First-principles data

At the RPBE//rev-vdW-DF2 level, the Langmuir–Hinshelwood step RuF* + H* → Ru* + HF* on the Al/Ru-terminated (110) face of RuAl (remark: this method puts whole depositions too far uphill) shows a reaction energy (each species adsorbed separately) of 1.45 eV.